Calculated properties

Sc2SiGeO7 [Cm] was studied in r2SCAN meta-GGA, where its mean interatomic distance between silicon and its 4 nearest neighbouring atoms equals 1.633 Å and its mean interatomic distance between germanium and its 4 nearest neighbouring atoms equals 1.741 Å.